Crystal & Space group & System & Functional & Remark & Result \\
\hline
orthorhombic Ba2N3P (110) & Cmcm & 5.5 Å thick & r2SCAN meta-GGA & - & electron affinity 1.6 eV \\
tetragonal Cr2RuV3 (110) & P4/mmm & 4.1 Å thick & r2SCAN meta-GGA & - & work function 4.6 eV \\
monoclinic Cd2MnO6Sb & C2/m & point defect Zn_Cd, sublattice concentration 1/8 & AM05 & not the ground state; doubtful: it includes the strain energy of another functional's geometry & substitution energy -0.3 eV \\
tetragonal P2RhRuSr & I-4m2 & - & r2SCAN meta-GGA & - & lattice constant a 3.964 Å; lattice constant c 11.82 Å; density 6.324 g/cm³; mean distance to the nearest neighbour 2.520 Å; shortest distance between two atoms 2.325 Å \\
chalcopyrite ZnSiP2 & I-42d & Br substituting for P, 1 in 16 & SCAN & doubtful: it includes the strain energy of another functional's geometry & substitution energy 2.3 eV \\
WMo2Al & P42/mmc & - & r2SCAN meta-GGA & - & lattice constant a 4.933 Å; lattice constant c 4.998 Å; density 11.00 g/cm³; mean distance to the nearest neighbour 2.546 Å; mean distance from Al to its 12 nearest neighbours 2.770 Å \\
monoclinic Ge2S3Se5Sn2 & Pm & 2D form, 3-layer stack & r2SCAN+rVV10 & - & theoretical band gap 0.5 eV \\
trigonal Hf2N3V & P-3m1 & point defect Ta_V, sublattice concentration 1/4 & r2SCAN meta-GGA & doubtful & lattice constant a 3.147 Å; lattice constant c 7.580 Å; mean distance from the doped site to its 6 nearest neighbours 2.165 Å; change in volume per atom 1.325 % \\
monoclinic Br6Na3V (100) & C2 & 13.4 Å thick & HSE06 hybrid DFT & - & net magnetic moment 0.2 μB/atom \\
monoclinic Ca3Ni7Zn2 & C2/m & point defect In_Zn, sublattice concentration 1/6 & HSE06 hybrid DFT & - & substitution energy 0.3 eV \\
rhombohedral NiPd5 & R32 & point defect Cd_Pd (next to 3 Ni and 9 Pd), sublattice concentration 1/20 & r2SCAN meta-GGA & - & lattice constant a 4.728 Å; lattice constant c 13.60 Å; mean distance from the doped site to its 12 nearest neighbours 2.769 Å; change in volume per atom 1.152 % \\
monoclinic AgGa10La2 & C2/m & - & TM & - & density of states within about 0.4 eV of the Fermi level 0.299 states/eV per atom \\
monoclinic C2O6RbSm (001) & C2/c & 6.7 Å thick & HSE06 hybrid DFT & - & largest spin moment on one atom 4.908 μB \\
InSbSe3 & - & point defect Ti_In in a sheet, sublattice concentration 1/4 & TPSS & - & work function 4.9 eV \\
cubic rubidium hexaiodopalladate(IV) & - & point defect Ba_Rb, sublattice concentration 1/8 & DFT-LDA & doubtful & substitution energy -2.8 eV \\
cubic LaPt (110) & Fm-3m & 8.4 Å thick & CHGNet 0.3.0 (machine-learned potential) & - & surface energy 0.7 J/m2 \\